Calculated properties

At the HSE06 + transition-state theory with r2SCAN prefactors level, interstitial H in non-crystalline InGaZnO4 (simulation cell of 168 atoms, sample ID 5) (remark: a learned potential made the glass; the activation energy is too high, to judge by measurements) shows a log10 of the diffusion pre-exponential factor D0 in cm²/s, charge state +1, 100 to 400 °C of -1.8.

At the DD-PBE0 on HSE06 geometries level, Ir substituting for Al (IrAl) in sapphire (aluminium oxide) (charge +3, spin 3/2, about C3 symmetry, nucleus: O with 4 Al at 1.83 to 2.03 Å, 3.48 Å from the atom with the most spin, mean of 3 alike) shows a ¹⁷O A_iso of -1.18 MHz, a ¹⁷O dipolar hyperfine coupling T (A∥ = a_iso + 2T) of -0.93 MHz, a ¹⁷O quadrupole coupling constant of 2.49 MHz and an integrated spin magnetization in the atom's Voronoi volume of 0.014 electrons.

According to r2SCAN+rVV10, the band of the symmetric Ru-C stretch of CH bonded to two C and Ru (one mode per cell) at the reacting site before the step O-Ru(C5H5)* + HCOOH → O-Ru(O2CH)* + CpH (earlier: RuCp2 binds at O-H and loses Cp as CpH) on SiO2(101) (α-cristobalite, 4.9 single silanols/nm²) (in-plane cell area of 1.6 nm²) (remark: not checked against measurements; less sure, as it couples to atoms that were held) has an IR intensity per cell with the field normal to the surface of 8.3 km/mol.

At the HSE06 level, N-on-O substitutional defect near the amorphous Al2O3/amorphous InGaZnO4 heterointerface (2.6 Å from interface 2 in a-Al2O3, coordinated by 2 Al) (remark: one site in one model; its depth differs with its charge; this method missed its lab check) shows an isotropic HFCC (14N) of the atom with the largest spin population, charge state +3 of 34.1 MHz.

At the r2SCAN+rVV10//rev-vdW-DF2 level, C5H4Et adsorbed on Rh(100) (in-plane cell area 1.82 nm²) (remark: not checked against measurements; a forced packing, past saturation) shows an integral formation energy per adsorbate at 3.9 nm⁻², CH4(g)/H2(g) references of 6.08 eV.

According to TASK, a Si dangling bond (backed by two Si and one Ge) with N in place of the Si near the interface of SiO2 on Si0.5Ge0.5(001) strained to Si (0.8 angstroms inside the Si0.5Ge0.5 from interface 2) (remark: one site in one model; the same calculation in HSE06 missed its lab check) has a -1/-2 trap level above the Si0.5Ge0.5 valence band edge of 0.67 eV.

According to rev-vdW-DF2 with HSE06 band edges, Ca on Li's site in ferroelectric LiNbO3 in R3c (with the pure elements as reservoirs) (remark: not checked against measurements) has a defect formation enthalpy with the Fermi energy at midgap of -2.44 eV and a preferred defect charge q with the electron chemical potential at mid-gap of 1 e.

At the r2SCAN+rVV10//rev-vdW-DF2 level, the reaction SiH2Cl2* → SiH2Cl* + Cl* on Si-terminated C54-TiSi2(111) precovered with 3.9 (Cp) per nm² (in-plane cell area 1.82 nm²) (remark: the same calculation in rev-vdW-DF2 missed its lab check on clean surfaces' barriers; the layer has a lower arrangement that the search missed; the barrier may be too high, as the path starts above the reactants' lowest state; only an estimate, as no saddle converged; further bonds break past the saddle) shows an activation energy from the adsorbed reactant of 1.26 eV and a transition-state level on the energy profile, with the gas-phase reactant as zero of 0.89 eV.

At the r2SCAN on HSE06 geometries level, B on C's site next to B on Si's site in 3C-SiC in F-43m (3C polytype, charge +1, spin 1/2, about Cs symmetry, nucleus: C with 4 Si at 1.88 to 1.89 Å, 6.16 Å from the atom with the most spin, mean of 2 alike) (remark: probably depends on the cell's size; in a test radical the isotropic part was over 25% off the all-electron value) shows an isotropic ¹³C hyperfine coupling constant of 4.13 MHz and a b(¹³C) (where A∥ = a + 2b) of 2.48 MHz.

According to PBEsol ΔSCF on r2SCAN+rVV10 geometries, a C atom (in C3H5O2; bonded to 2 H and 2 C) of reacted EtCOOH (split into C3H5O2 (on Zr) and H (on O)) on clean monoclinic ZrO2(-111) slab (coverage = 0.75/nm2) (remark: its lab check passed, but had no case like this; other products may be lower) has a binding energy Eb of the carbon 1s level with respect to the vacuum level of the surface without adsorbates (calibrated to one measured line) of 290.35 eV.

According to ωB97M-V/SMD//B3LYP-D4 with no outer waters, the aqueous conversion of [Sn(C2H3O2)2(H2O)2] (distorted seesaw, singlet, ligand bound by 2 carboxyl O) to [Sn(C2H3O2)2(H2O)] (seesaw, singlet, ligand bound by 3 carboxyl O) (balanced by liquid water; ligand, in any protonation state: acetate) (remark: not checked against measurements) has a Gibbs energy change under standard-state conditions at 25 °C of -11.0 kJ/mol.

According to RPBE ΔSCF on r2SCAN+rVV10 geometries, a surface Pd atom (bonded to 9 Pd, and to Zn of the adsorbate; level with the adsorbate-free surface's top heavy atom; one of 3 alike) beside the adsorbed product of the step ZnEt2 → ZnEt* + Et* on clean Pd(111) surface (coverage = 0.95/nm2) (remark: its lab check passed, but had no case like this; the product may have lower forms) has an EB(Pd 3d5/2) (EF = 0, calibrated to one experimental line) of 335.08 eV and a XPS chemical shift of Pd 3d5/2 from the substrate component of 0.00 eV.

At the PBEsol on HSE06 geometries level, Mg substituting for Hf paired with Y substituting for Hf (MgHf–YHf) in ordered Hf0.5Zr0.5O2 in Pc (polar orthorhombic phase, Hf and Zr in alternate (001) planes, charge 0, spin 1/2, about C1 symmetry, nucleus: Zr with 7 O at 2.06 to 2.27 Å, 2.1 Å from the atom with the most spin) (remark: a lower, rearranged state exists) shows a ⁹¹Zr nuclear quadrupole coupling constant (NQCC) of -43.1 MHz and an integrated spin magnetization in the atom's Voronoi volume of -0.005 electrons.

According to binary-encounter-Bethe (BEB) theory on G0W0 levels//ωB97X-D3(BJ), gaseous SiMe3(tBu) (name: (tert-butyl)trimethylsilane) (remark: not checked against measurements) has a total cross section for ionization by electron impact at 10 eV of 0.0529 Å², a total cross section for ionization by electron impact at 12 eV of 0.683 Å², a total cross section for ionization by electron impact at 15 eV of 3.11 Å², a total cross section for ionization by electron impact at 20 eV of 9.21 Å², a total cross section for ionization by electron impact at 30 eV of 17.7 Å² and a total cross section for ionization by electron impact at 50 eV of 24.2 Å².

According to HSE06 on r2SCAN geometries, an In atom (bonded to 5 O and 1 H; to 6 O without the defect; 2.33 Å from the defect) at an O vacancy with one H 2.9 Å away (charge -1; as H on metal; the missing O was bonded to 1 In and 3 Zn; the metals nearest to the vacant site are Zn at 1.5 Å, Zn at 1.6 Å, Zn at 1.9 Å, In at 2.7 Å and In at 2.9 Å) in amorphous indium zinc oxide with an atomic In:Zn ratio of 1:2 (remark: such values missed their lab check, which had only other elements; a learned potential made the glass; metals trap two of the electrons, and in HSE06 such forms are almost never as stable as charge +1) has a ¹¹⁵In quadrupolar coupling constant C_Q of 314 MHz.

At the r2SCAN+rVV10 level, polar orthorhombic (Pca21) ZrO2 with Gd on 12.5% of the cation sites and compensating vacancies on 3.12% of the O sites (clamped to the polar phase's (111) plane at +2% biaxial strain, in its own lowest orientation, one quasi-random Zr28Gd4O62 cell) (remark: the best-oriented polar phase is strongly distorted) shows a volume per cation site of 35.65 Å^3 and an average biaxial film stress σf (compressive negative) of 5.5 GPa.

According to r²SCAN, W_Ti-doped cubic SrTiO3 (Pm-3m) at 6.25% Ti-site occupancy (1.0×10^21 cm^-3) (neutral dopants in a periodic supercell, undoped r2SCAN lattice parameters) (remark: the same calculation in HSE06 missed its lab check) has a spin-orbit correction to the optical effective mass m*_opt in a rigid-band model of the pristine host at equal electron density of 0.0 %.

According to rev-vdW-DF2//r2SCAN+rVV10, the etch step (*N)2SiF2 + HCl(g) + NH3(g) → (*N)SiClF2 + *NH + NH3(g) (HCl breaking the Si-N back bond, with NH3 as the proton's relay; once the site has reacted with 1 HF; the site also has a dative bond to *NH2) on NH2/NH-terminated β-Si3N4(0001) (6.0 NH2/nm², 6.0 NH/nm²) (simulation cell of 1.50 nm²) (remark: not checked against measurements; other bonds change too) has an E(separated products) − E(separated reactants) of -0.50 eV, a reaction energy from separated reactants to separated products at the most favorable site found of -0.94 eV and a reaction energy from separated reactants to adsorbed products of -0.45 eV.

At the r2SCAN+rVV10 level, Hf0.5Zr0.5O2:Sn (Pca2₁, Sn on 6.25% of cation sites) ((111) layer biaxially strained by -2%, one Hf15Zr15Sn2O64 quasirandom cell, no configurational averaging) (remark: not checked against measurements) shows an orientationally averaged static dielectric constant, clamped cell of 21.4, a film k value (static, out-of-plane, fixed strain) of 22.6, an orientationally averaged ε∞ of 4.89, a static dielectric constant for E ∥ a (long axis), clamped cell of 18.8, an ε22^S (static) of 22.4 and a static relative permittivity εr along the polar c-axis at constant strain of 23.0.

According to r2SCAN+rVV10//rev-vdW-DF2, the dissociation CoF* → Co* + F* on Co/Si-terminated CoSi2(110) (remark: this method puts whole depositions too far uphill) has an energy of reaction with all species adsorbed separately of -2.10 eV.

At the HSE06 ΔSCF on r2SCAN geometries level, Al substituting for Ti paired with Ga substituting for Ti (AlTi–GaTi) in rutile titanium(IV) oxide (charge -2, atom: O with 1 Ti at 1.85 Å, 1 Al at 1.89 Å and 1 Ga at 1.97 Å, 1.9 Å from the defect) (remark: such values missed their lab check) shows a change in oxygen 1s binding energy from its perfect-crystal value of -0.07 eV.

According to LDA, (Mg, Si)-codoped w-Al0.67Sc0.33N with Mg on 2.08% and Si on 2.08% of cation sites (stress-free, Al30Sc16SiMgN48 SQS supercell, one configuration) (remark: the same calculation in r2SCAN+rVV10 missed its lab check) has a basal-plane high-frequency permittivity ε∞,11, 3 ∥ c of 5.35 and an ion-clamped dielectric constant parallel to c of 5.66.

At the HSE06 ΔSCF level, a Si atom (bonded to 1 H at 1.80 Å and 3 C at 1.81 Å; bonded to the added H; 3.8 Å into the 4H-SiC from the interface at the Si face (0001) of 4H-SiC) at interstitial H (charge +1; 2.0 Å into the 4H-SiC from the interface at the Si face (0001) of 4H-SiC) in a stack of nitrided SiO2 on the polar faces of 4H-SiC (remark: atoms' shifts narrowly missed their lab check; one small model of the interface; the frozen core made Si's shifts 12% too large in test molecules) shows a Si 2p core-level shift (CLS) referenced to the same atom in the defect-free cell of 1.23 eV.

At the ωB97M-V/SMD//B3LYP-D4 level, the aqueous cleavage of the Si-Si bond of SiF-Si at a corner of a ten-atom cage cut from silicon and capped with H, as on a (111) face (a cluster model of silicon) by NH2O⁻ (3 further explicit waters, etchant at 1 mol/L, associative path) (remark: this method missed its lab check) shows a relative free energy of the product complex (PC) at 25 °C, with the sum of the isolated reactants set to zero of -120.0 kJ/mol.